r2SCAN gives a Ni-for-N substitution (Ni_N) in TaN in P-6m2 (remark: not checked against measurements; may not be converged with the cell's size) a solution energy of Ni relative to bulk Ni and N2 of 8.13 eV.
RPBE on rescaled r2SCAN geometries gives an O interstitial (O_i) in W in Im-3m (ground-state configuration, O adjacent to 4 W, O2 gas as the O reservoir) (remark: the same calculation in r2SCAN missed its lab check on heats of solution) a heat of solution without zero-point correction of 1.21 eV and a solution energy E_sol with r²SCAN ZPE of 1.28 eV.
r2SCAN+rVV10 gives one He atom in amorphous SiCN:H with a hydrogen content of 21 at.% (simulation cell Si46N32C26H28) (lowest-energy site in one cell, centered 2.23 Å from the nearest atom of the pristine glass, shortest contact He–H 2.23 Å) (remark: not checked against measurements; the glass is a bond-switching model) an insertion energy (from the gas phase, negative when bound) of -0.03 eV and a ZPE correction to the solution energy of 0.02 eV.
PBEsol on r2SCAN geometries predicts that an Pd atom dissolved interstitially in amorphous W2N (relaxed from the largest voids, site-averaged) (remark: not checked against measurements; a learned potential made the glass) has a solution energy with bulk palladium as the reference state of 0.11 eV.
PBEsol on r2SCAN geometries predicts that a Cu-for-Hf substitution (Cu_Hf) in HfC in Fm-3m (chemical-potential range limited by precipitation of the pure elements or by vacancies forming spontaneously, without other compounds as competing phases) (remark: not checked against measurements) has a heat of solution of bulk copper at the Hf-rich limit of 6.41 eV and a heat of solution of bulk copper at the C-rich limit of 5.19 eV.
rev-vdW-DF2 on r2SCAN+rVV10 geometries gives one H2 molecule in a-Nb2O5 (lowest-energy site in one cell, centered 2.46 Å from the nearest atom of the pristine glass, shortest contact H–Nb 2.46 Å) (remark: not checked against measurements; a learned potential made the glass) an insertion energy (from the gas phase, negative when bound) of -0.11 eV.
PBEsol on r2SCAN geometries gives an interstitial Ga solute atom in hydrogen-containing amorphous silicon nitride (SiN:H, 20% H) (in charge state +3, E_F = (E_VBM + E_CBM)/2, averaged over the most favourable site per cell) (remark: not checked against measurements; the glass is a bond-switching model; the glass settled further in some cells; the guest binds to a flaw of the glass in some cells) a solution energy with bulk gallium as the reference state of 4.40 eV and a solution energy relative to a free Ga atom of 1.34 eV.
r2SCAN gives Si on Ti's site in TiAl3 in I4/mmm (rich limits set by the pure elements or spontaneous vacancies, ignoring other compounds) (remark: not checked against measurements) a heat of solution of bulk silicon at the Ti-rich limit of 3.24 eV and a heat of solution of bulk silicon at the Al-rich limit of 1.50 eV.
optB86b-vdW on r2SCAN geometries gives a W-for-Ni substitution (W_Ni) in AlNi in Pm-3m (chemical-potential range limited by precipitation of the pure elements or by vacancies forming spontaneously, without other compounds as competing phases) (remark: not checked against measurements) a heat of solution of bulk tungsten at the Ni-rich limit of 2.58 eV and a heat of solution of bulk tungsten at the Al-rich limit of 1.52 eV.
DD-PBE0 on r2SCAN geometries predicts that an extra Co atom in porous OSG (SiCOH) with CH3:Si = 2:3 (in charge state +1, E_F = (E_VBM + E_CBM)/2, averaged over the most favourable site per cell) (remark: not checked against measurements; the glass is a bond-switching model) has a solution energy relative to a free Co atom of -1.58 eV.
RPBE on r2SCAN geometries gives Cu on C's site in W2C in P-31m (the lowest of the inequivalent sites) (remark: not checked against measurements) a dissolution energy of Cu with bulk Cu and diamond as reference states of 3.65 eV.
PBE0-D3(BJ) on r2SCAN+rVV10 geometries gives one triplet O2 molecule in a-Si2N2O (min.-energy site, 1 cell, d(center–nearest atom) = 3.23 Å in pristine glass, min. contact d(O···O) = 3.07 Å) (remark: not checked against measurements; a learned potential made the glass; the search can miss sites where the gas takes an electron or reacts) an insertion energy (from the gas phase, negative when bound) of -0.26 eV.
PBEsol on r2SCAN geometries predicts that Co on Ti's site in TiSi2 in Fddd (rich limits set by the pure elements or spontaneous vacancies, ignoring other compounds) (remark: not checked against measurements) has a heat of solution of bulk cobalt at the Ti-rich limit of 1.71 eV and a heat of solution of bulk cobalt at the Si-rich limit of -0.30 eV.
r2SCAN+rVV10 on r2SCAN geometries gives an Na atom dissolved interstitially in amorphous Ga2O3 (in charge state +1, E_F = (E_VBM + E_CBM)/2, averaged over the most favourable site per cell) (remark: not checked against measurements; a learned potential made the glass) a solution energy with bulk sodium as the reference state of -3.27 eV and a solution energy relative to a free Na atom of -4.40 eV.
rev-vdW-DF2 on r2SCAN+rVV10 geometries gives one He atom in a-Al2O3 (lowest-energy site in one cell, centered 2.34 Å from the nearest atom of the pristine glass, shortest contact He–Al 2.36 Å) (remark: not checked against measurements; a learned potential made the glass) an insertion energy (from the gas phase, negative when bound) of 0.29 eV.
PBEsol on r2SCAN geometries predicts that an Au-for-Cu substitution (Au_Cu) in Al2Cu in I4/mcm (chemical-potential range limited by precipitation of the pure elements or by vacancies forming spontaneously, without other compounds as competing phases) (remark: not checked against measurements) has a heat of solution of bulk gold at the Cu-rich limit of -0.15 eV and a heat of solution of bulk gold at the Al-rich limit of -0.67 eV.
rev-vdW-DF2 on r2SCAN+rVV10 geometries gives one CO2 molecule in amorphous hydrogenated silicon nitride (SiN:H) with 20 atomic percent hydrogen (simulation cell Si44N62H26) (lowest-energy site in one cell, centered 2.26 Å from the nearest atom of the pristine glass, shortest contact O–H 2.23 Å) (remark: not checked against measurements; the glass is a bond-switching model; for the intact gas, which may also react with the glass) an insertion energy (from the gas phase, negative when bound) of -0.58 eV.
DD-PBE0 on r2SCAN geometries gives one Ga interstitial in phosphorus-doped silica glass with one P per eight Si (in charge state +3, E_F = (E_VBM + E_CBM)/2, averaged over the most favourable site per cell) (remark: not checked against measurements; the glass is a bond-switching model) a solution energy relative to a free Ga atom of 0.44 eV.
rev-vdW-DF2 on r2SCAN+rVV10 geometries gives one Ne atom in a-Si3N4 (lowest-energy site in one cell, centered 2.35 Å from the nearest atom of the pristine glass, shortest contact Ne–N 2.45 Å) (remark: not checked against measurements; a learned potential made the glass) an insertion energy (from the gas phase, negative when bound) of 0.71 eV.
RPBE on r2SCAN geometries predicts that Ni on Ti's site in TiAlN2 in I41/amd (an ordered alloy) (remark: not checked against measurements) has a dissolution energy of Ni with elemental bulk Ni and Ti as reference states of 3.85 eV.
DD-PBE0 on r2SCAN geometries gives an extra Ba atom in organosilicate glass (SiCOH) with CH2 as a quarter of its bridges (charge +1, Fermi level at mid-gap, mean over cells' lowest sites) (remark: not checked against measurements; the glass is a bond-switching model) a solution energy relative to a free Ba atom of -2.43 eV.
PBEsol on r2SCAN geometries predicts that an Ag interstitial (Ag_i) in WN in Pm-3m (remark: not checked against measurements; it pushes an atom of W off its site) has an impurity formation energy of Ag with μ_Ag = E_bulk(Ag) of 4.66 eV.
r2SCAN gives chlorine trapped by the aluminum vacancy in AlCo in Pm-3m (Cl adjacent to 8 Co and 1 Al, including the cost of creating the vacancy, HCl as Cl source with H2 as by-product, elemental reservoir for the removed Al) (remark: not checked against measurements; run without spin, though r2SCAN would give the crystal moments) a heat of solution without zero-point correction of 6.43 eV and a ZPE-corrected solution energy of 6.42 eV.
PBEsol on r2SCAN geometries predicts that Li on Ti's site in Ti2N in P42/mnm (remark: not checked against measurements) has a dissolution energy of Li with elemental bulk Li and Ti as reference states of 2.14 eV.
r2SCAN predicts that an Na atom dissolved interstitially in amorphous MgSiO3 (in charge state +1, E_F = (E_VBM + E_CBM)/2, averaged over the most favourable site per cell) (remark: not checked against measurements; a learned potential made the glass; the glass settled further in some cells) has a solution energy with bulk sodium as the reference state of -2.31 eV and a solution energy relative to a free Na atom of -3.39 eV.
r2SCAN predicts that an extra Pb atom in fluorosilicate glass (SiOF) with 7% F (charge +1, Fermi level at mid-gap, mean over cells' lowest sites) (remark: not checked against measurements; the glass is a bond-switching model) has a solution energy with bulk lead as the reference state of 1.54 eV and a solution energy relative to a free Pb atom of -1.27 eV.
RPBE on rescaled r2SCAN geometries predicts that interstitial N in Al3Sc in Pm-3m (most stable site, N next to 4 Al and 2 Sc, N taken from N2 gas) (remark: not checked against measurements) has a heat of solution without zero-point correction of -0.11 eV and a solution energy E_sol with r²SCAN ZPE of -0.10 eV.
HSE06 on r2SCAN geometries predicts that an extra Al atom in amorphous GeO2 (charge +3, Fermi level at mid-gap, mean over cells' lowest sites) (remark: not checked against measurements; a learned potential made the glass) has a solution energy relative to a free Al atom of -6.17 eV.
RPBE on r2SCAN geometries gives an Ag atom dissolved interstitially in amorphous WN (relaxed from the largest voids, site-averaged) (remark: not checked against measurements; a learned potential made the glass; the glass settled further at some sites) a solution energy with bulk silver as the reference state of 2.06 eV.
RPBE on rescaled r2SCAN geometries predicts that a F interstitial (F_i) in AlNi3 in Pm-3m (energetically preferred site, F with 1 Al and 3 Ni neighbors, referenced to F2 gas) (remark: not checked against measurements; run without spin, though r2SCAN would give the crystal moments) has a heat of solution without zero-point correction of 1.07 eV and a solution energy E_sol with r²SCAN ZPE of 1.12 eV.
RPBE on r2SCAN geometries predicts that a Co-for-Zr substitution (Co_Zr) in ZrN in Fm-3m (chemical-potential range limited by precipitation of the pure elements or by vacancies forming spontaneously, without other compounds as competing phases) (remark: not checked against measurements) has a heat of solution of bulk cobalt at the Zr-rich limit of 3.30 eV and a heat of solution of bulk cobalt at the N-rich limit of 1.33 eV.
r2SCAN+rVV10 on rescaled r2SCAN geometries predicts that a Cl interstitial (Cl_i) in AlSc in Pm-3m (energetically preferred site, Cl with 2 Al and 4 Sc neighbors, referenced to Cl2 gas) (remark: not checked against measurements) has a heat of solution without zero-point correction of 0.68 eV and a solution energy E_sol with r²SCAN ZPE of 0.72 eV.